1. Si(BO3)Cl (space group Cc), orbitals: B Cl O Si: r2SCAN+rVV10 Cl p-orbital character of the CBM in the freestanding monolayer 2 %, O s contribution to the monolayer conduction band minimum 10 %, O p-orbital character of the CBM in the freestanding monolayer 1 %, Si s contribution to the monolayer conduction band minimum 17 %, Si p-orbital character of the CBM in the freestanding monolayer 0.0 %